| formula | symmetry | case | functional | remark | work function [eV] | measured |
|---|---|---|---|---|---|---|
| MgB2 | - | (10-11)-oriented slab, about 11 Å thick, with Sc for the outermost Mg | GGA-PBEsol | - | 3.76 | - |
| MgTi4Rh5 | P4/mmm | (110) surface, 8.8 Å film | r2SCAN meta-GGA | - | 4.33 | - |
| Ag2CuSbSe4 | I-42m | (100) surface, 14.3 Å film | GGA-PBEsol | - | 4.96 | - |
| hcp Ba | - | (10-10) facet, 11.3 Å film | DFT-LDA | - | 2.63 | Ba (phase not stated): work function 2.52 eV (mean of literature values, surface cleanliness less certain) |
| Ti2TaSi6 | C222, no. 21 | (001) facet, 19.6 Å film | r²SCAN+SOC | - | 3.83 | - |
| MoNi2Zn | P4/mmm, no. 123 | (110) facet, 7.4 Å film | DFT-LDA | - | 4.77 | - |
| Nb4WMo5 | P4/mmm, no. 123 | (110) facet, 9.0 Å film | GGA-PBEsol | - | 4.52 | - |
| FeCo4Ge | - | (100)-oriented slab, about 15 Å thick (on the ordered crystal's own axes) | HISS | doubtful | 3.91 | - |